Computed values

Within r2SCAN meta-GGA, TiW2TaCo8 [P3m1] is found to have a net magnetization of 1.17 μ_B/atom.

VSn2Se6 [C2/m] (+2% strain applied along the [010] axis) was studied in HSE06+D3(BJ) (remark: doubtful: the k-mesh, or the interpolation on it, may be too coarse), where its net magnetization equals 0.13 μ_B/atom.

CdMoF6 [R-3] was studied in HLE16, where its net magnetization equals 0.25 μ_B/atom.

Within OFR2, Fe3Si2 [R-3m] ((0001) in-plane biaxial strain of -2.25%, no out-of-plane cell relaxation) is found to have a net magnetization of 0.96 μ_B/atom.